Calculated properties

## CaLa2Te3 [P-3m1]
AM05 results
DOS within ~0.2 eV of EF: 0.441 states/eV per atom
shear modulus (VRH average): 24.18 GPa
VRH Young's modulus: 62.75 GPa
C11: 82.32 GPa
C12: 28.48 GPa
C13: 43.58 GPa

## Ga2NP [R3m], +2% [1-100] uniaxial strain, lateral dimensions fixed
r²SCAN results
DOS within ~0.2 eV of EF: 0.058 states/eV per atom
E_strained − E_unstrained: 3.672 meV per atom
σ_uniaxial (tensile > 0): 3.713 GPa